HSE06 on r2SCAN geometries (VASP) predicts that Al substituting for Ga at the (111) coherent twin boundary in GaAs (F-43m, no. 216) (rotational twin, 0 charge state, energy at its bulk site set to zero) (remark: not checked against measurements) has a site energy at 1.2 Å from the fault center toward the anion face (hexagonal stacking) of -0.001 eV and a segregation energy in a cubic-stacked layer 2.0 Å from the fault centre towards the cation face of -0.009 eV.